Ti2TcB4 (Imm2) by r2SCAN meta-GGA => resistivity at 300 K 29.0 μΩ cm